Within r2SCAN+rVV10, Ba$_{2}$Zn$_{4}$AlGaCd$_{2}$ in Amm2 is found to have a ΔH$_{f}$ of -0.27 eV atom⁻¹.
Zr$_{2}$NbVN$_{4}$ in P3m1 was studied in TPSS, where its ΔH$_{f}$ equals -1.35 eV atom⁻¹.
Within vdW-DF2, BiSb$_{3}$Te$_{6}$ in Cm is found to have a ΔH$_{f}$ of -0.13 eV atom⁻¹.
Within DFT (r2SCAN), BaSr3AsBiO in I4mm is found to have a ΔH$_{f}$ of -1.79 eV atom⁻¹.
Within r2SCAN+rVV10, GaGeS in R$\bar{3}$m is found to have a ΔH$_{f}$ of -0.50 eV atom⁻¹.
KAg$_{2}$SbCl$_{6}$ in R$\bar{3}$ was studied in DFT (r2SCAN), where its ΔH$_{f}$ equals -1.10 eV atom⁻¹.
Within SevenNet-0 (machine-learned potential), L12 FeCu3 in Pm-3m (remark: not the ground state) is found to have a ΔH$_{f}$ of 0.17 eV atom⁻¹.
Within MACE-MPA-0 (machine-learned potential), TaNb$_{4}$CN$_{4}$ in P3m1 is found to have a ΔH$_{f}$ of -0.88 eV atom⁻¹.
Within DFT (r2SCAN), Sc$_{2}$AlGaN$_{4}$ in R3m is found to have a ΔH$_{f}$ of -1.44 eV atom⁻¹.
Within DFT (r2SCAN), RbLi₂As in Fm3̄m is found to have a ΔH$_{f}$ of -0.49 eV atom⁻¹.
Within hybrid DFT (HSE06), GaAl3Sb3As in Pmm2 is found to have a ΔH$_{f}$ of -0.33 eV atom⁻¹.
Within hybrid DFT (HSE06), AlNbO4 in F-43m is found to have a ΔH$_{f}$ of -2.97 eV atom⁻¹.
Within hybrid DFT (HSE06), Ir$_{2}$Cu$_{2}$Ag in C2/m is found to have a ΔH$_{f}$ of 0.11 eV atom⁻¹.
Within PET-MAD-S 1.6 (machine-learned potential), SrTiN2 in R-3m is found to have a ΔH$_{f}$ of -1.39 eV atom⁻¹.
Within MS-PBEl, Pt₂CuB in Imma (remark: doubtful: it includes the strain energy of another functional's geometry) is found to have a ΔH$_{f}$ of -0.05 eV atom⁻¹.
Within DFT (r2SCAN), CoAuSn2 in P-3m1 is found to have a ΔH$_{f}$ of -0.04 eV atom⁻¹.